DFT results

crystal  space group  method  result
CoInNbS3  P21/m  r²SCAN  average volume per atom 20.4 Å3/atom
molybdenum phosphide  Pnma, no. 62  r²SCAN  perceptual lightness L* 76; a* value 2; yellowness (b*) 3; CIELAB chroma C* 4
SrLa5As6  C2/m, no. 12  r2SCAN+rVV10  La 5d orbital occupancy per atom 1.9; La 4f orbital occupancy per atom 0.2; centre of gravity of the occupied La 4f states with respect to the Fermi energy -0.71 eV; As 4s orbital occupancy per atom 1.6; centre of gravity of the occupied As 4s states with respect to the Fermi energy -9.12 eV; As 4p orbital occupancy per atom 4.0
TlHCl4  C2/c, no. 15  r2SCAN+rVV10  zz component of the Tl electric-field-gradient tensor in its principal axis system -7.16 ×10²¹ V/m²; EFG asymmetry (Tl) 0.06; zz component of the H electric-field-gradient tensor in its principal axis system 0.54 ×10²¹ V/m²; EFG asymmetry (H) 0.03; H NQCC (absolute value) 0.037 MHz; highest nuclear quadrupole resonance frequency of hydrogen 0.028 MHz
LiVO(CO3)  P21/c, no. 14  HSE  largest sphere-integrated V moment magnitude 1.52 Bohr magnetons
MgTlSb  Pnma  r2SCAN+rVV10  electron DOS mass mde 0.54 m_e; electron effective density of states (Nc) at 300 K 9.9e+18 cm^-3; gap to the next-higher conduction band 0.00 eV; hole effective mass mh* 0.61 m_e; density of states effective mass of holes 2.0 m_e; 300 K effective density of valence-band states NV 7e+19 cm^-3
Y2Ni2Ag  P4/mbm, no. 127  r²SCAN  shortest Ni–Ni bond length 2.38 Å; distance between the nearest yttrium and nickel atoms 2.79 Å; distance between the nearest nickel and silver atoms 2.91 Å
Ba2AgGa4Al3  P-4m2, no. 115  r²SCAN  optical reflectivity R at 450 nm 57 %; optical reflectivity R at 550 nm 58 %; optical reflectivity R at 633 nm 54 %; optical reflectivity R at 650 nm 54 %
SeF  P1, no. 1  r2SCAN+rVV10  hole eff. mass (5° from bc-plane normal) 1.4 m_e; hole effective mass at 4° from the b axis 1.6 m_e; out-of-plane hole effective mass (⊥ ab) 48 m_e
V2Pd8Cu  C2/m, no. 12  r²SCAN  resistivity–mean free path product along the worst axis 17.4 ×10⁻¹⁶ Ω m²; spin polarization of the current -23 %
YCuZnIn  F-43m, no. 216  r²SCAN  bulk modulus K 85 GPa
Ta2MnFe3  P63/mmc  r²SCAN  interband ε2 at 3 eV 17; interband ε2 at 5 eV 11